Simulation summary

## baddeleyite-type HfO2, lead replacing hafnium, total spin moment of 0 μB in the 0 charge state and 1 μB in the -1 charge state
r2SCAN results
remark: one charge is never the lowest (negative U); the host also self-traps holes; such values missed their lab check
emission width at 0 K (hole capture at charge -1): 0.55 eV

## c-Si, osmium at an interstitial site, total spin moment of 1 μB in the +1 charge state and 2 μB in the 0 charge state
HISS results
remark: such values missed their lab check
emission width at 0 K (electron capture at charge +1): 0.06 eV
emission width at 0 K (hole capture at charge 0): 0.06 eV

## beta-Si3N4, pair made of hydrogen at an interstitial site and oxygen at an interstitial site, N↑ − N↓ equivalent to 1 μB at q = -2 and 0 μB at q = -3, higher-lying local minimum at q = -3
HISS results
remark: one charge is never the lowest (negative U); the pair isn't bound at some charges; such values missed their lab check
emission width at 0 K (hole capture at charge -3): 0.83 eV

## 4H-SiC in P63mc, F on C's site, on the quasi-cubic site of C, net spin 1 μB at charge 0 and 0 μB at charge -1, in a metastable form at charge -1
DD-r2SCAN results
remark: such values missed their lab check
emission width at 0 K (hole capture at charge -1): 0.48 eV